First-principles data

We ran r²SCAN on the (001) face of CaPdO3 (space group Cmcm) and found that its surface energy γ is 1.62 J/m^2.
When the (0001) surface of Sc2ZrCdB4 (space group P-6m2) is calculated with r²SCAN, the surface energy γ is 1.08 J/m^2.
We ran r²SCAN on the (301) face of ThFe4Sb12 (space group Im-3) (nonmagnetic calculation) (remark: may be polar) and found that its surface energy γ is 1.08 J/m^2.
We ran r²SCAN on the (321) face of Ta6InSb (space group Pm-3) and found that its surface energy γ is 2.25 J/m^2.
We ran r²SCAN on the (130) face of PtSnO4 (space group Cmmm) (remark: may be polar) and found that its surface energy γ is 1.53 J/m^2.
When the (11-20) face of Ca2Mg2Cu6Zn9 (space group R-3m) is calculated with r²SCAN, the surface energy γ is 1.14 J/m^2.
We ran r²SCAN on the (21-30) face of CdBe5Se6 (space group P31m) and found that its surface energy γ is 0.43 J/m^2.
When the (111) face of MnFeSi2 (space group P21) is calculated with r²SCAN, the surface energy γ is 2.03 J/m^2.
When the (10-1) surface of BeB6C (space group C2/m) is calculated with r²SCAN, the surface energy γ is 2.84 J/m^2.
When the (221) face of CsTlBr3 (space group Fm-3m) is calculated with r²SCAN+rVV10, the surface energy γ is 0.21 J/m^2.
When the (1-10) surface of Rb4Te3S3 (space group P1) is calculated with r²SCAN+rVV10, the surface energy γ is 0.29 J/m^2.
When the (100) face of Al3SbTe3 (space group Pmm2) is calculated with r²SCAN+rVV10, the surface energy γ is 0.55 J/m^2.
We ran r²SCAN on the (110) face of Li3MgGeP3 (space group C2221) and found that its surface energy γ is 0.61 J/m^2.
We ran r²SCAN on the (130) surface of Na2InAlSn4 (space group P21) (remark: may be polar) and found that its surface energy γ is 0.57 J/m^2.
When the (011) face of lutetium oxyhydride (space group Pnma) is calculated with r²SCAN, the surface energy γ is 0.86 J/m^2.
We ran GGA-PBEsol on the (110) face of bismuth oxide (space group Pbca) and found that its surface energy γ is 0.30 J/m^2.
We ran GGA-PBEsol on the (01-15) face of TiWRe2 (space group R-3m) and found that its surface energy γ is 3.68 J/m^2.
When the (10-10) face of PrCd3P3 (space group P63/mmc) is calculated with r²SCAN, the surface energy γ is 0.62 J/m^2.
When the (20-23) face of calcium selenide (space group P63/mmc) is calculated with r²SCAN, the surface energy γ is 0.71 J/m^2.
We ran r²SCAN on the (001) face of La2MgO4 (space group P42/ncm) and found that its surface energy γ is 1.15 J/m^2.
When the (210) surface of NaAl4W3Re4O27 (space group Pc) is calculated with r²SCAN, the surface energy γ is 1.15 J/m^2.
We ran r²SCAN+rVV10 on the (011) face of Tl2LaBr5 (space group Pnma) and found that its surface energy γ is 0.26 J/m^2.
When the (111) surface of K4In4Ge19 (space group P-43n) is calculated with r²SCAN (remark: may be polar), the surface energy γ is 0.66 J/m^2.
When the (13-41) surface of La3Cu3BiSb3 (space group R3c) is calculated with r²SCAN, the surface energy γ is 0.99 J/m^2.
When the (10-1) surface of CsWOF6 (space group Cm) is calculated with r²SCAN+rVV10, the surface energy γ is 0.24 J/m^2.
We ran r²SCAN on the (0001) face of ilmenite-type lithium niobate (space group R-3) and found that its surface energy γ is 0.33 J/m^2.
When the (001) face of Y5SiS4 (space group I4/m) is calculated with r²SCAN, the surface energy γ is 0.73 J/m^2.
We ran r²SCAN on the (001) surface of KTlRe2O8 (space group P21) and found that its surface energy γ is 0.14 J/m^2.
We ran r²SCAN on the (100) face of HoScGa (space group Pnma) and found that its surface energy γ is 1.40 J/m^2.
When the (20-21) face of WC-type tantalum nitride is calculated with r²SCAN, the surface energy γ is 3.25 J/m^2.
We ran r²SCAN on the (02-21) face of FeCoSi2 (space group R3) and found that its surface energy γ is 2.38 J/m^2.
When the (110) surface of KYTe4 (space group P4/nbm) is calculated with r²SCAN+rVV10, the surface energy γ is 0.48 J/m^2.